DFT results

GGA-PBE run on SnBi2Se2S (Imm2) finished: V/N = 27.5 Å3/atom